At the PET-OMat-S (machine-learned potential) level, AuPt₂Eu₆ (P3̄1m) shows a Voigt–Reuss–Hill shear modulus of 13.72 GPa, a VRH Young's modulus of 35.73 GPa, an elastic stiffness constant C11 of 46.98 GPa, an elastic stiffness constant C12 of 22.82 GPa, an elastic stiffness constant C13 of 22.53 GPa and an elastic stiffness constant C33 of 41.58 GPa.

At the DFT (r2SCAN) level, Zr₆Ge₂N (P3̄1m) (biaxial ε_∥ = -2%, (112̄0) plane) shows a lattice strain perpendicular to the (112̄0) planes of 2.464 %.